noncentrosymmetric orthorhombic Pca2₁ polymorph of HfO2, (101) layer, +2% biaxial strain, lowest polarization-inversion path found with no constraint on the path, 32 formula units | HSE06 on r2SCAN+rVV10 geometries | theoretical band gap (at the transition state): 6.04 eV
gaseous Ag(C2H4), name: (ethylene)silver | PBE0-D3(BJ)//ωB97X-D3(BJ) (remark: not checked against measurements) | vertical ionization energy: 6.42 eV | adiabatic ionization energy: 6.08 eV | vertical electron affinity: 0.61 eV | adiabatic electron affinity (the anion is in loosely held pieces): 1.15 eV | anion vertical detachment energy (the anion is in loosely held pieces): 1.20 eV